Computed values

C12H36Cl12O6S6Tc3 (P-1), at 3 GPa
functional: vdW-DF-cx
magnetic moment: 0.12 μB per atom

C10H8Cl2CuI2N2 (P-1), under uniaxial strain of +1.5% in the [100] direction
functional: r²SCAN+D3(BJ)
magnetic moment: 0.04 μB per atom

Sr6FeCoC8 (P-1)
functional: PBEsol
magnetic moment: 0.06 μB per atom

BeMnS2 (I-42d), at 1.5 GPa
functional: r2SCAN
magnetic moment: 0.00 μB per atom

FeCoPt2Ni2 (P-6m2), at 2 GPa
functional: r2SCAN
magnetic moment: 1.23 μB per atom

Ba2RuCdO6 (Fm-3m), in the Ba2RuZnO6 lattice
functional: LAK
magnetic moment: 0.20 μB per atom

UZr2O6 (C2/m)
functional: PBEsol
magnetic moment: 0.22 μB per atom

MgVI4 (P2/m)
functional: r²SCAN+D3(BJ)
magnetic moment: 0.50 μB per atom